First-principles data

* La2Pt4GeSb3 (space group P-4m2): r2SCAN real part of the relative permittivity at 633 nm 3.8, dielectric loss factor ε″ at 633 nm wavelength 16
* WMo3Te4S4 (space group P-6m2): r²SCAN+rVV10 real part of the relative permittivity at 633 nm 16, dielectric loss factor ε″ at 633 nm wavelength 13
* tetragonal CoSi4 (space group I4/mmm): r2SCAN real part of the relative permittivity at 633 nm 1.5, dielectric loss factor ε″ at 633 nm wavelength 17
* tetragonal Ca3ScPt4 (space group P4/mmm): r2SCAN real part of the relative permittivity at 633 nm -14, dielectric loss factor ε″ at 633 nm wavelength 12